Calculated properties

NbWCo$_4$ (F$\bar{4}$3m); DFT (PBE); net magnetization 0.12 μ_B/atom
CoBr$_2$, freestanding sheet, biaxial in-plane strain ε = +1.5%; DFT (PBEsol); net magnetization 1.00 μ_B/atom
MnCoAs$_4$ (P2/m), +1% isotropic strain within the (001) plane; DFT (PBEsol); net magnetization 0.14 μ_B/atom
VZrS$_2$Se$_2$ (P$\bar{3}$m1), (0001) biaxial strain, ε$_∥$ = +3%, ε$_⊥$ = 0; DFT (PBE); net magnetization 0.19 μ_B/atom
Fe4O5 (Cmcm); LDA+U; net magnetization 2.00 μ_B/atom
MnFe3P2 (Pm); DFT (PBE); net magnetization 1.17 μ_B/atom
VNbO4 (P-4m2); DFT (PBE); net magnetization 0.33 μ_B/atom
TiNb$_2$MoCo$_8$ (P$\bar{4}$m2), (100) biaxial strain, ε$_∥$ = +2%, ε$_⊥$ = 0; DFT (PBE); net magnetization 0.45 μ_B/atom
PdCo (R-3m); AM05 (remark: not the ground state); net magnetization 0.00 μ_B/atom [measured: PdCo (phase not stated): saturation moment per atom = 1.16 μB]
ordered MnSe$_{0.5}$Te$_{0.5}$ (P$\bar{6}$m2), uniaxial [0001] strain of -3.6%, laterally clamped; AM05; net magnetization 0.00 μ_B/atom
Li$_2$NbOsO$_6$ (R3), -0.8% isotropic strain within the (0001) plane; DFT (PBEsol); net magnetization 0.10 μ_B/atom
HfNbTi2O8 (Pm); revTPSS; net magnetization 0.06 μ_B/atom
Fe3GaBi (R-3m), +0.8% biaxial strain in the (0001) plane; DFT (PBE); net magnetization 1.28 μ_B/atom
TiGaAl$_2$Sb$_4$ (P$\bar{4}$m2); DFT (PBE); net magnetization 0.12 μ_B/atom
Co$_2$Ag (P$\bar{3}$m1), keeping the Co$_2$Pd lattice; LDA (VWN); net magnetization 1.08 μ_B/atom
W2CoSi (F-43m); HSE03; net magnetization 0.25 μ_B/atom
NiAs-type CrTe (P6$_3$/mmc), uniaxially strained by +2% along [11$\bar{2}$0]; SCAN; net magnetization 2.00 μ_B/atom [measured: unstrained CrTe (P63/mmc): saturation moment per atom = 1.2 μB]
MnAgAl$_2$ (P4/mmm); DFT (LDA); net magnetization 0.48 μ_B/atom
MgMn$_6$Sn$_6$ (P6/mmm), spin-polarized, FM; revPBE; net magnetization 1.09 μ_B/atom
MnN (P6$_3$mc), +2% isotropic strain within the (0001) plane; DFT (PBEsol); net magnetization 0.60 μ_B/atom
CdMnTe$_2$ (P$\bar{3}$m1); DFT (PBEsol); net magnetization 1.21 μ_B/atom
tetragonal Co₆TiAgC₂ (P4/mmm, tetragonal), on the lattice of MgTiCo6C2; DFT (r2SCAN); net magnetization 0.55 μ_B/atom
C15 LuFe2 (Fd-3m), spins ferromagnetic; LDA (VWN); net magnetization 0.97 μ_B/atom [measured: LuFe2 (C15, Fd-3m): saturation moment per atom = 0.99 μB]
Co$_2$ZrWO$_8$ (Amm2); DFT (PBEsol) (remark: not the ground state); net magnetization 0.66 μ_B/atom
Cr12Mn11B6 (Fm-3m); DFT (PBE); net magnetization 0.04 μ_B/atom
PtNi (P4/nmm); DFT (PBE); net magnetization 0.47 μ_B/atom [measured: PtNi (disordered, Fm-3m): saturation moment per atom = 0.25 μB (disordered, vibrating sample magnetometer)]
Mn$_2$PdPtNi$_4$ (Pmm2); DFT (r2SCAN); net magnetization 1.36 μ_B/atom
MnCoF$_4$ (P$\bar{4}$m2); PBE+U; net magnetization 0.00 μ_B/atom
LiFeH4 (Cmmm); WC; net magnetization 0.28 μ_B/atom
EuCd$_4$Zn (P$\bar{6}$2m); PBE+U; net magnetization 1.21 μ_B/atom
SrMnCO$_2$ (Pmmm), uniaxially strained by -1% along [100]; DFT (PBE); net magnetization 0.00 μ_B/atom
Ta$_2$Fe$_2$O$_6$F (Imma); DFT (r2SCAN); net magnetization 0.00 μ_B/atom